First-principles data

Formula  Symmetry  System  Theory  Remark  Result
ZrRuSb  #216  neutral point defect V_Zr, Zr-rich growth conditions  r²SCAN  -  formation energy without structural relaxation 3.24 eV
Ba3Si6O9N4  #143  -  r²SCAN  signs depend on the cell's orientation  second-order nonlinear coefficient d22 -0.36 pm/V; second-order nonlinear coefficient d11 0.27 pm/V; second-order nonlinear coefficient d31 -0.11 pm/V; second-order nonlinear coefficient d33 -0.06 pm/V
Ti2CrIr2PdAl2  #115  -  r²SCAN+SOC  -  magnetocrystalline anisotropy K -0.68 MJ/m³; MAE -0.48 meV per magnetic atom
Ti3Se4  #176  -  r²SCAN+SOC  -  μ_orb of Ti (spins ∥ c) -0.006 Bohr magnetons; orbital moment μ_L of Ti for spins parallel to [1 −0.11 0] -0.008 Bohr magnetons
marcasite-type FeSe2  Pnnm  F on Se's site  HSE06  -  transition level ε(0/-1) measured from the VBM 1.08 eV; transition level ε(0/-1) measured down from the CBM 0.51 eV; transition level ε(-1/-2) measured from the VBM 1.43 eV; transition level ε(-1/-2) measured down from the CBM 0.16 eV
vertical PbI2/PtO2 heterostructure of monolayers  -  -  r²SCAN+rVV10  -  interface dipole -0.131 eV
SrAl4O7 (100) grown on Sb2TeSe2 (0001)  -  -  r²SCAN+rVV10  -  interface dipole -0.18 eV
CoRh6Pt  #12  -  r²SCAN+SOC  -  orbital moment μ_L of Co for spins parallel to [1 0 0.12] 0.093 Bohr magnetons; μ_orb of Co (spins ∥ b) 0.087 Bohr magnetons